Computed values

Compound & Symmetry & Functional & Remark & Result \\
\hline
Rb2SCl4IBr & I4mm & SOGGA & doubtful & hole effective mass (harmonic mean over directions) 1.135 m₀ \\
SnGe$_{3}$S$_{8}$ & No. 1 & rev-vdW-DF2 & - & hole effective mass (harmonic mean over directions) 1.119 m₀; mixing energy relative to SnS$_{2}$ and GeS$_{2}$ in the P21 structure -5.416 meV per atom \\
Ag$_{2}$PbBr$_{4}$ & No. 12 & r2SCAN meta-GGA & doubtful: it relaxed to a cell whose proportions differ from the given one's by over 8% & hole effective mass (harmonic mean over directions) 1.462 m₀; G$_{H}$ 5.63 GPa; Young's modulus E in the Hill approximation 15.60 GPa; VRH Poisson's ratio 0.385; aggregate compressional wave velocity V$_{P}$ 2.326 km/s \\
Be$_{2}$SrAs$_{2}$ & No. 164 & DFT (PBEsol) & - & hole effective mass (harmonic mean over directions) 0.221 m₀; G$_{H}$ 41.53 GPa; Young's modulus E in the Hill approximation 104.2 GPa; C11 147.2 GPa; C12 27.80 GPa \\
LaYTl$_{2}$S$_{4}$ & No. 10 & LAK & - & hole effective mass (harmonic mean over directions) 0.424 m₀ \\
BaSrAg$_{2}$S$_{2}$Se & No. 8 & r2SCAN meta-GGA & doubtful & hole effective mass (harmonic mean over directions) 0.915 m₀ \\
BaAlGaB$_{2}$O$_{7}$ & No. 146 & PBEsol+D3(BJ) & doubtful & hole effective mass (harmonic mean over directions) 5.911 m₀ \\
Mg$_{2}$Si$_{2}$P$_{2}$SbAs & No. 1 & r2SCAN meta-GGA & - & hole effective mass (harmonic mean over directions) 0.297 m₀; maximum zone-centre vibrational frequency of the computational cell 463.1 1/cm; mixing energy relative to MgSiPAs and MgSiPSb in the Cc structure 9.941 meV per atom \\
SrB$_{2}$C$_{2}$ & No. 140 & PBEsol+D3(BJ) & doubtful: the gap is so narrow that the bands may be inverted & hole effective mass (harmonic mean over directions) 0.524 m₀ \\
Cd$_{4}$S$_{3}$O & No. 215 & r2SCAN+rVV10 & - & hole effective mass (harmonic mean over directions) 0.285 m₀ \\
CsRb2KI4 & Cmmm & r2SCAN+D4 & - & hole effective mass (harmonic mean over directions) 1.200 m₀; maximum zone-centre vibrational frequency of the computational cell 107.4 1/cm; mixing energy relative to Rb$_{3}$KI$_{4}$ and Cs$_{3}$KI$_{4}$ in the Cmmm structure -1.420 meV per atom \\
Na$_{2}$HfI$_{6}$ & No. 148 & vdW-DF & - & hole effective mass (harmonic mean over directions) 0.884 m₀ \\
NaKPdC2 & P3m1 & r2SCAN meta-GGA & doubtful & hole effective mass (harmonic mean over directions) 0.772 m₀ \\
CsLi$_{2}$As & No. 166 & r2SCAN meta-GGA & - & hole effective mass (harmonic mean over directions) 0.427 m₀ \\
MgSc2GeN4 & I-42m & TASK & - & hole effective mass (harmonic mean over directions) 3.972 m₀ \\
TlCu$_{3}$SeS & No. 12 & HSE06 hybrid DFT & - & hole effective mass (harmonic mean over directions) 0.559 m₀ \\
CsKSbH & No. 156 & r2SCAN meta-GGA & doubtful & hole effective mass (harmonic mean over directions) 1.695 m₀ \\
Mg$_{2}$CdHgSe$_{4}$ & No. 6 & DFT (PBEsol) & - & hole effective mass (harmonic mean over directions) 0.445 m₀ \\
In$_{4}$AlP$_{2}$As$_{3}$ & No. 160 & r2SCAN meta-GGA & - & hole effective mass (harmonic mean over directions) 0.141 m₀ \\
Cd$_{3}$Zn$_{3}$S$_{2}$Te$_{4}$ & No. 156 & r2SCAN meta-GGA & - & hole effective mass (harmonic mean over directions) 0.315 m₀ \\
Li$_2$RbBN$_2$ & I4/mmm, #139 & r2SCAN meta-GGA & - & hole effective mass (harmonic mean over directions) 1.324 m₀ \\
Sc$_{2}$In$_{3}$N$_{5}$ & No. 44 & r2SCAN meta-GGA & - & hole effective mass (harmonic mean over directions) 0.718 m₀ \\
RbAsTe$_{2}$ & No. 160 & r2SCAN meta-GGA & - & hole effective mass (harmonic mean over directions) 0.941 m₀ \\
SrBa$_{2}$PbTeSe$_{3}$ & No. 6 & vdW-DF3-opt1 & doubtful & hole effective mass (harmonic mean over directions) 0.568 m₀ \\